Simulation summary

SmCuO3 [Pnma] | r2SCAN+U | B0: 131 GPa